First-principles data

According to DD-RSH-CAM, interstitial hydrogen (Hᵢ) in alpha-bismuth telluride has a d_min(H–Te), q = +1 of 1.93 Å and a d_min(H–Bi), q = -1 of 1.82 Å.

According to r²SCAN+rVV10, interstitial H in rhombohedral Sb2Te3 (R-3m) has a d_min(H–Te), q = +1 of 1.91 Å and a d_min(H–Sb), q = -1 of 1.75 Å.